Calculated properties

r2SCAN+rVV10 run on a-Si3N4 surface bearing 4.3 NH2 groups and 4.3 NH groups per nm², reaction [C6H4N3]* + Mo(CO)6 → [C6H4N3]Mo(CO)5* + CO at a full inhibitor layer of benzotriazole (bound by benzotriazole + NH2* → C6H4N3* + NH3; 3.4 per nm²), less one molecule per cell,, supercell area of 1.16 nm² (remark: an unconfirmed saddle; one patch of a glass that a learned potential made; the slab has a lower form) finished: Bader charge of the reacting N atom at the transition state = -0.65 e, Bader charge of the reacting Mo atom at the transition state = 1.41 e, Bader charge of the reacting C atom at the transition state = 1.19 e